Computed values

crystal & system & functional & remark & difference in electron barrier height averaged over both contacts (upward minus downward polarisation) [eV] & energy difference between polarization states (up minus down) [J/m2] \\
\hline
a shorted capacitor of polar (Pca21) Hf0.5Zr0.5O2 (111) between Ru(0001) electrodes & 6 cation planes thick, ordered alloy, hcp Ru strained to fit the film, abrupt single-domain model, polarization counted from cubic fluorite, with 1/2 O removed and 1/2 N added for each outermost cation at its top interface & LDA on r2SCAN+rVV10 geometries & not checked against measurements & -0.14 & -0.27 \\
(001)-oriented polar orthorhombic Hf$_{0.5}$Zr$_{0.5}$O$_2$ (space group Pca2_1) between short-circuited (110)-oriented tungsten electrodes & thickness: 8 cation planes, alloy: ordered, electrodes: bcc W strained to the film, model: abrupt, single-domain, P reference: cubic fluorite, top interface: 1/6 added O per outermost cation & LDA on r2SCAN+rVV10 geometries & not checked against measurements & 0.00 & -0.08 \\